| Formula | Symmetry | System | Functional | Volume [Å³/atom] |
|---|---|---|---|---|
| InAlPAs | Pm | +1.5% uniaxial strain along [010] | PET-OMAD-S+D3(BJ) (machine-learned potential) | 23.5 |